crystal; space group; system; functional; remark; energy of substitution [eV]
Pd2Sc3; R-3, No. 148; Hf-for-Sc substitution (Hf_Sc) (10-fold site), site fraction 1/18; PET-OMat-S (machine-learned potential); -; 0.53
InBiO4; P2/c; Zn substituting for In, 1 in 4; DFT (LDA); doubtful: it includes the strain energy of another functional's geometry; 2.73